rupture of the Ti–N bond of Ti(OH)₃-NHTi(OH)₃ (a molecular model of the oxidised surface of titanium nitride) by the H₂PO₄⁻ anion in water, 3 further explicit waters, etchant at 1 mol/L, an alternative to the lowest path found, a path on which the metal first binds the new group / ωB97M-V/SMD//B3LYP-D4 (remark: this method missed its lab check; the metal has fewer neighbors than in many solids, so may react far more easily than its film; the metal may hold too few waters; ωB97M-V's barriers on metals are below measured ones; forms with a further bridge, which can be much lower, were left out) / effective activation Gibbs energy at 25 °C (maximum rise above the lowest preceding minimum, reactants included): 49.4 kJ mol⁻¹
the aqueous oxidation of the Si-Si bond of SiH(OH)2-SiH3 (a cluster model of silicon) by H2O2 with F⁻, 3 further explicit waters, etchant at 1 mol/L, its parts already together, multistep oxidation / PBE0-D3(BJ)/SMD//B3LYP-D4 (remark: this method missed its lab check) / effective activation Gibbs energy at 25 °C (maximum rise above the lowest preceding minimum, reactants included): 58.8 kJ mol⁻¹ / log10 k (Eyring, per bond, k in s⁻¹, 25 °C, 1 M preassociated etchant): 2.5
wet-etch step in which HCl in water breaks the In-N bond of the InN cluster model In(OH)F(H₂O)-NHIn(OH)₂(H₂O), 3 further explicit waters, etchant at 1 mol/L, its parts already together, a path on which the metal first binds the new group / r2SCAN-D4/SMD//B3LYP-D4 (remark: this method missed its lab check; the metal has fewer neighbors than in many solids, so may react far more easily than its film; the metal may hold too few waters; ωB97M-V's barriers on metals are below measured ones; forms with a further bridge, which can be much lower, were left out) / effective activation Gibbs energy at 25 °C (maximum rise above the lowest preceding minimum, reactants included): 59.0 kJ mol⁻¹ / log10 k (Eyring, per bond, k in s⁻¹, 25 °C, 1 M preassociated etchant): 2.5
F⁻-induced Ta–O bond scission in the Ta₂O₅ model cluster TaO(OH)₂-OTaO(OH)₂ in water, 1 further explicit water, etchant at 1 mol/L, a path on which the metal first binds the new group / ωB97M-V/C-PCM//B3LYP-D4 (remark: this method missed its lab check; the metal has fewer neighbors than in many solids, so may react far more easily than its film; the metal may hold too few waters; with so few waters the barrier may be far off; ωB97M-V's barriers on metals are below measured ones; forms with a further bridge, which can be much lower, were left out) / effective activation Gibbs energy at 25 °C (maximum rise above the lowest preceding minimum, reactants included): 64.5 kJ mol⁻¹ / per-bond log10 TST rate (rate in s⁻¹) for 1 M etchant at T = 25 °C: 1.5
the aqueous cleavage of the Si-Si bond of SiF3-SiH2PH2 (a cluster model of phosphorus-doped silicon) by HF, 3 further explicit waters, etchant at 1 mol/L, associative path / r2SCAN-D4/SMD//B3LYP-D4 (remark: this method missed its lab check) / effective activation Gibbs energy at 25 °C (maximum rise above the lowest preceding minimum, reactants included): 93.1 kJ mol⁻¹ / per-bond log10 TST rate (rate in s⁻¹) for 1 M etchant at T = 25 °C: -3.5
the aqueous cleavage of the Si-Si bond of Si(OSiH3)(SiH3)2-SiH3 (a cluster model of silicon under its native oxide) by HF2⁻, 3 further explicit waters, etchant at 1 mol/L, associative path / r2SCAN-D4/SMD//B3LYP-D4 (remark: this method missed its lab check) / effective activation Gibbs energy at 25 °C (maximum rise above the lowest preceding minimum, reactants included): 79.5 kJ mol⁻¹ / per-bond log10 TST rate (rate in s⁻¹) for 1 M etchant at T = 25 °C: -1.1
aqueous cleavage of the Si-O bond of Si(OH)₃-OC₂H₅ (a cluster model of deposited SiO₂) by H₃PO₄, 3 further explicit waters, etchant at 1 mol/L, an alternative to the lowest path found, associative path / LC-ωPBE-D3(BJ)/SMD//B3LYP-D4 (remark: this method missed its lab check) / effective activation Gibbs energy at 25 °C (maximum rise above the lowest preceding minimum, reactants included): 62.7 kJ mol⁻¹
the aqueous cleavage of the Si-O bond of SiF3-OSiH3 (a cluster model of SiO2) by H3PO4, no further explicit waters, etchant at 1 mol/L, associative path / LC-ωPBE-D3(BJ)/SMD//B3LYP-D4 (remark: this method missed its lab check) / effective activation Gibbs energy at 25 °C (maximum rise above the lowest preceding minimum, reactants included): 58.3 kJ mol⁻¹ / per-bond log10 TST rate (rate in s⁻¹) for 1 M etchant at T = 25 °C: 2.6
the aqueous oxidation of the Si-Si bond of Si(SiH3)3-SiH3 (a cluster model of silicon) by H2O2 with NH3, 3 further explicit waters, etchant at 1 mol/L, its parts already together, multistep oxidation / PBE0-D3(BJ)/SMD//B3LYP-D4 (remark: this method missed its lab check) / effective activation Gibbs energy at 25 °C (maximum rise above the lowest preceding minimum, reactants included): 68.6 kJ mol⁻¹ / log10 k (Eyring, per bond, k in s⁻¹, 25 °C, 1 M preassociated etchant): 0.8
Ge-Si bond breaking by NH₂O⁻(aq) in SiGe modeled as a GeH(SiH₃)(OH)-SiH₃ cluster, 3 further explicit waters, etchant at 1 mol/L, an alternative to the lowest path found, associative path / LC-ωPBE-D3(BJ)/SMD//B3LYP-D4 (remark: this method missed its lab check; rough, as a constrained structure stands in for a saddle; ωB97M-V's barriers for Ge and SiGe are far above those from measured etch rates) / effective activation Gibbs energy at 25 °C (maximum rise above the lowest preceding minimum, reactants included): 99.6 kJ mol⁻¹
HF₂⁻-mediated Si–O bond scission in aqueous SiF₃-OHf(OH)₃ (a molecular model of hafnium silicate), 3 further explicit waters, etchant at 1 mol/L, associative path / ωB97M-V/SMD//B3LYP-D4 (remark: this method missed its lab check; the metal has fewer neighbors than in many solids, so may react far more easily than its film; the metal may hold too few waters; forms with a further bridge, which can be much lower, were left out) / effective activation Gibbs energy at 25 °C (maximum rise above the lowest preceding minimum, reactants included): 55.9 kJ mol⁻¹ / per-bond log10 TST rate (rate in s⁻¹) for 1 M etchant at T = 25 °C: 3.0
the aqueous cleavage of the Si-N bond of SiF3-N(SiH3)2 (a cluster model of silicon nitride) by HF2⁻, 2 further explicit waters, etchant at 1 mol/L, an alternative to the lowest path found, associative path / ωB97M-V/C-PCM//B3LYP-D4 (remark: this method missed its lab check; ωB97M-V's Si-N barriers are far below those from measured etch rates) / effective activation Gibbs energy at 25 °C (maximum rise above the lowest preceding minimum, reactants included): 44.4 kJ mol⁻¹
the aqueous cleavage of the Hf-O bond of HfF3-OHf(OH)3 (a cluster model of HfO2) by H3PO4, 3 further explicit waters, etchant at 1 mol/L, a path on which the metal first binds the new group / ωB97M-V/SMD//B3LYP-D4 (remark: this method missed its lab check; the metal has fewer neighbors than in many solids, so may react far more easily than its film; the metal may hold too few waters; ωB97M-V's barriers on metals are below measured ones; forms with a further bridge, which can be much lower, were left out) / effective activation Gibbs energy at 25 °C (maximum rise above the lowest preceding minimum, reactants included): 53.2 kJ mol⁻¹ / per-bond log10 TST rate (rate in s⁻¹) for 1 M etchant at T = 25 °C: 3.5
the aqueous oxidation of the Si-Si bond of SiF3-SiH2F (a cluster model of silicon) by H2O2, 3 further explicit waters, etchant at 1 mol/L, an alternative to the lowest path found, multistep oxidation / LC-ωPBE-D3(BJ)/SMD//B3LYP-D4 (remark: this method missed its lab check) / effective activation Gibbs energy at 25 °C (maximum rise above the lowest preceding minimum, reactants included): 61.8 kJ mol⁻¹
Ge-O bond breaking by acid hydrolysis (H₃O⁺, aqueous) in the Ge(SiH₃)₃-OH cluster model of SiGe, 3 further explicit waters, etchant at 1 mol/L, associative path / r2SCAN-D4/SMD//B3LYP-D4 (remark: this method missed its lab check) / effective activation Gibbs energy at 25 °C (maximum rise above the lowest preceding minimum, reactants included): 34.9 kJ mol⁻¹ / per-bond log10 TST rate (rate in s⁻¹) for 1 M etchant at T = 25 °C: 6.7
aqueous oxidation of the Si-P bond of Si(OH)3-PH2 (a cluster model of phosphorus-doped silicon) by HO2⁻, 3 further explicit waters, etchant at 1 mol/L, an alternative to the lowest path found, multistep oxidation / r2SCAN-D4/SMD//B3LYP-D4 (remark: this method missed its lab check) / effective activation Gibbs energy at 25 °C (maximum rise above the lowest preceding minimum, reactants included): 40.9 kJ mol⁻¹
aqueous Sn–N bond cleavage by H₂O₂ (O–O bond intact) in the SnF₃-NHSn(OH)₃ cluster model of an oxidized tin nitride surface, 3 further explicit waters, etchant at 1 mol/L, a path on which the metal first binds the new group / r2SCAN-D4/SMD//B3LYP-D4 (remark: this method missed its lab check; the metal has fewer neighbors than in many solids, so may react far more easily than its film; the metal may hold too few waters; ωB97M-V's barriers on metals are below measured ones; forms with a further bridge, which can be much lower, were left out) / effective activation Gibbs energy at 25 °C (maximum rise above the lowest preceding minimum, reactants included): 82.6 kJ mol⁻¹ / per-bond log10 TST rate (rate in s⁻¹) for 1 M etchant at T = 25 °C: -1.7
acid hydrolysis of the Hf–N bond by aqueous H₃O⁺ in the HfF₃-NH₂ cluster model of an oxidized hafnium nitride surface, 3 further explicit waters, etchant at 1 mol/L, hydrolysis / LC-ωPBE-D3(BJ)/SMD//B3LYP-D4 (remark: this method missed its lab check; the metal has fewer neighbors than in many solids, so may react far more easily than its film; the metal may hold too few waters; ωB97M-V's barriers on metals are below measured ones) / effective activation Gibbs energy at 25 °C (maximum rise above the lowest preceding minimum, reactants included): 48.3 kJ mol⁻¹ / per-bond log10 TST rate (rate in s⁻¹) for 1 M etchant at T = 25 °C: 4.3
the aqueous cleavage of the Si-N bond of SiF2-NH in the ring SiF2NH(SiH2NH) (a cluster model of silicon nitride) by water, 3 further explicit waters, in pure water, associative path / ωB97M-V/C-PCM//B3LYP-D4 (remark: this method missed its lab check; ωB97M-V's Si-N barriers are far below those from measured etch rates) / effective activation Gibbs energy at 25 °C (maximum rise above the lowest preceding minimum, reactants included): 34.1 kJ mol⁻¹ / log10 of the Eyring rate constant per bond (s⁻¹) in pure water at 25 °C: 6.8
the aqueous oxidation of the Si-Si bond of SiH3-SiH3 (a cluster model of silicon) by HO2⁻, 1 further explicit water, etchant at 1 mol/L, multistep oxidation / LC-ωPBE-D3(BJ)/SMD//B3LYP-D4 (remark: this method missed its lab check; with so few waters the barrier may be far off) / effective activation Gibbs energy at 25 °C (maximum rise above the lowest preceding minimum, reactants included): 60.9 kJ mol⁻¹ / per-bond log10 TST rate (rate in s⁻¹) for 1 M etchant at T = 25 °C: 2.1
aqueous Ge-O scission with H₂O₂ as the etching species (no O-O cleavage, Ge(OGeH₃)₂(OH)-OGeH₃ cluster for GeO₂), 3 further explicit waters, etchant at 1 mol/L, associative path / PBE0-D3(BJ)/SMD//B3LYP-D4 (remark: this method missed its lab check) / effective activation Gibbs energy at 25 °C (maximum rise above the lowest preceding minimum, reactants included): 63.6 kJ mol⁻¹ / per-bond log10 TST rate (rate in s⁻¹) for 1 M etchant at T = 25 °C: 1.6
Si(CH₂CH₂CF₃)(CH₃)₂-OSiH₃ cluster (model of a silylated oxide or low-k film) undergoing Si-O bond scission by water in aqueous solution, 3 further explicit waters, in pure water, associative path / r2SCAN-D4/SMD//B3LYP-D4 (remark: this method missed its lab check) / effective activation Gibbs energy at 25 °C (maximum rise above the lowest preceding minimum, reactants included): 142.9 kJ mol⁻¹ / log10 of the Eyring rate constant per bond (s⁻¹) in pure water at 25 °C: -12.2
aqueous cleavage of the Zn-O bond of Zn(OH)(H2O)2-OZn(OH)(H2O)2 (a cluster model of an oxide of In, Ga, Zn or Sn, such as IGZO or ITO) by Cl⁻, 3 further explicit waters, etchant at 1 mol/L, a path on which the metal first binds the new group / r2SCAN-D4/SMD//B3LYP-D4 (remark: this method missed its lab check; the metal has fewer neighbors than in many solids, so may react far more easily than its film; the metal may hold too few waters; ωB97M-V's barriers on metals are below measured ones; forms with a further bridge, which can be much lower, were left out) / effective activation Gibbs energy at 25 °C (maximum rise above the lowest preceding minimum, reactants included): 42.5 kJ mol⁻¹ / per-bond log10 TST rate (rate in s⁻¹) for 1 M etchant at T = 25 °C: 5.4
aqueous-phase Si–C scission by NH₂O⁻ in the Si(OH)₂F-CH₂SiH₃ cluster model of SiC or SiCO, 3 further explicit waters, etchant at 1 mol/L, associative path / PBE0-D3(BJ)/SMD//B3LYP-D4 (remark: this method missed its lab check; B3LYP-D4 and ωB97M-V disagree, so the saddle may be misplaced) / effective activation Gibbs energy at 25 °C (maximum rise above the lowest preceding minimum, reactants included): 145.7 kJ mol⁻¹ / per-bond log10 TST rate (rate in s⁻¹) for 1 M etchant at T = 25 °C: -12.7
the aqueous cleavage of the Si-C bond of Si(OH)F2-CH3 (a cluster model of a low-k organosilicate) by two HF, 3 further explicit waters, etchant at 1 mol/L, its parts already together, an alternative to the lowest path found, associative path / ωB97M-V/SMD//B3LYP-D4 (remark: this method missed its lab check) / effective activation Gibbs energy at 25 °C (maximum rise above the lowest preceding minimum, reactants included): 148.1 kJ mol⁻¹
aqueous-phase reaction of Si(OH)₃-OH with F⁻ that breaks the Si–O bond, no further explicit waters, etchant at 1 mol/L, associative path / PBE0-D3(BJ)/SMD//B3LYP-D4 (remark: this method missed its lab check; with so few waters the barrier may be far off) / effective activation Gibbs energy at 25 °C (maximum rise above the lowest preceding minimum, reactants included): 59.1 kJ mol⁻¹ / per-bond log10 TST rate (rate in s⁻¹) for 1 M etchant at T = 25 °C: 2.4
cleavage of the Si–N bond of the silicon nitride cluster model SiF₃-NHSiH₃ by H₃PO₄ in aqueous solution, 1 further explicit water, etchant at 1 mol/L, associative path / ωB97M-V/SMD//B3LYP-D4 (remark: this method missed its lab check; ωB97M-V's Si-N barriers are far below those from measured etch rates) / effective activation Gibbs energy at 25 °C (maximum rise above the lowest preceding minimum, reactants included): 50.5 kJ mol⁻¹ / per-bond log10 TST rate (rate in s⁻¹) for 1 M etchant at T = 25 °C: 3.9
H₂O₂/HF-mediated oxidation of the Ge-Ge bond of GeH(GeH₃)₂-GeH₃ (cluster model for Ge) in water, 3 further explicit waters, etchant at 1 mol/L, its parts already together, one-step oxidation / PBE0-D3(BJ)/SMD//B3LYP-D4 (remark: this method missed its lab check; B3LYP-D4 and ωB97M-V disagree, so the saddle may be misplaced; ωB97M-V's barriers for Ge and SiGe are far above those from measured etch rates) / effective activation Gibbs energy at 25 °C (maximum rise above the lowest preceding minimum, reactants included): 137.0 kJ mol⁻¹ / log10 k (Eyring, per bond, k in s⁻¹, 25 °C, 1 M preassociated etchant): -11.2
the aqueous cleavage of the Si-N bond of Si(OH)3-NHSi(CH3)3 (a cluster model of SiCN) by water (helped by H3PO4), 3 further explicit waters, etchant at 1 mol/L, associative path / PBE0-D3(BJ)/SMD//B3LYP-D4 (remark: this method missed its lab check; ωB97M-V's Si-N barriers are far below those from measured etch rates) / effective activation Gibbs energy at 25 °C (maximum rise above the lowest preceding minimum, reactants included): 43.8 kJ mol⁻¹ / per-bond log10 TST rate (rate in s⁻¹) for 1 M etchant at T = 25 °C: 5.1
H₂O₂/NH₃-mediated oxidation of the Ge-Ge bond of GeH(GeH₃)(OH)-GeH₃ (cluster model for Ge) in water, 3 further explicit waters, etchant at 1 mol/L, its parts already together, one-step oxidation / LC-ωPBE-D3(BJ)/SMD//B3LYP-D4 (remark: this method missed its lab check; ωB97M-V's barriers for Ge and SiGe are far above those from measured etch rates) / effective activation Gibbs energy at 25 °C (maximum rise above the lowest preceding minimum, reactants included): 135.3 kJ mol⁻¹ / log10 k (Eyring, per bond, k in s⁻¹, 25 °C, 1 M preassociated etchant): -10.9
Si-N bond breaking by OH⁻(aq) in SiCN modeled as a SiF₃-NHSi(CH₃)₃ cluster, 3 further explicit waters, etchant at 1 mol/L, an alternative to the lowest path found, associative path / PBE0-D3(BJ)/SMD//B3LYP-D4 (remark: this method missed its lab check; ωB97M-V's Si-N barriers are far below those from measured etch rates) / effective activation Gibbs energy at 25 °C (maximum rise above the lowest preceding minimum, reactants included): 52.2 kJ mol⁻¹
the aqueous cleavage of the Si-H bond of SiH(GeH3)(OH)-H (a cluster model of SiGe) by HF, 3 further explicit waters, etchant at 1 mol/L, associative path / PBE0-D3(BJ)/SMD//B3LYP-D4 (remark: this method missed its lab check) / effective activation Gibbs energy at 25 °C (maximum rise above the lowest preceding minimum, reactants included): 60.9 kJ mol⁻¹ / per-bond log10 TST rate (rate in s⁻¹) for 1 M etchant at T = 25 °C: 2.1